We ran HSE06 hybrid DFT on K2PdS (space group Cmme, orthorhombic) and found that its calculated least direct gap is 2.13 eV, its calculated band gap with spin-orbit coupling is 2.09 eV, its density is 3.08 g/cm³ and its energy above competing phases is 131 meV/atom.

We ran r2SCAN+rVV10 on CuHgBe2GaTe5 (space group P21) and found that its calculated band gap is 1.01 eV.

When NdYB2N4 (space group R32) is calculated with TASK (remark: 4f levels left out), the calculated excess of the least direct gap over the band gap in TASK is 0.13 eV.

We ran r2SCAN+rVV10 on ordered Hg0.5Cd0.5P2 (space group F222, orthorhombic) and found that its energy of formation is -0.07 eV/atom.

We ran r2SCAN+rVV10 on Ca4PrTb3Al4Te16 (space group P1, triclinic) (remark: 4f levels left out) and found that its calculated band gap is 1.54 eV.

When C_N in tetragonal CsN3 is calculated with the study of a defect (r2SCAN, along one configuration coordinate), the width of the defect's emission band at half its height, at 300 K is 0.52 eV and the defect's Huang-Rhys factor is 18.6.

We ran r2SCAN meta-GGA on ordered Mg0.75Cd0.25O (space group Cmmm, orthorhombic) and found that its volume is 10.3 Å³/atom.

We ran r2SCAN meta-GGA on Hf2CS2 (space group P-3m1) and found that its energy of formation is -1.42 eV/atom.

We ran r2SCAN+rVV10 on Cs2ZnSe2 (space group I4/mmm, tetragonal) and found that its net moment is 0.00 μB/atom.

When the (0001) surface of Ta4Fe3 (space group P6/mmm) is calculated with r2SCAN meta-GGA (remark: on the first side of (0001), next to Ta), the barrier to splitting gaseous CH4 in r2SCAN is 0.25 eV, the barrier to splitting adsorbed CH4 in r2SCAN is 0.42 eV, the transition-state energy for splitting CH4 in r2SCAN is 0.25 eV and the energy of CH4's fragments side by side in r2SCAN is -0.84 eV.

When Na2Ba9Sn3O4 (space group Cmmm) is calculated with r2SCAN+rVV10, the shear modulus is 24 GPa and the Young's modulus is 60 GPa.

We ran G₀W₀@r2SCAN on Cs2LiAlAs2 (space group Ibam, orthorhombic) and found that its calculated band gap by G0W0 is 2.62 eV.

We ran r2SCAN meta-GGA on Bi3Sc2Al3O12 (space group Ia-3d, cubic) and found that its net moment is 0.00 μB/atom.

When Ba3TiO5 (space group P4/ncc, tetragonal) is calculated with HSE06 hybrid DFT, the calculated least direct gap is 4.34 eV and the calculated band gap with spin-orbit coupling is 4.33 eV.

When Cu3ScAl2O6 (space group P63/mcm, hexagonal) is calculated with r2SCAN meta-GGA, the volume is 10.8 Å³/atom.

We ran r2SCAN meta-GGA on La8Pd9Se12 (space group I-42d, tetragonal) and found that its bulk modulus is 74 GPa.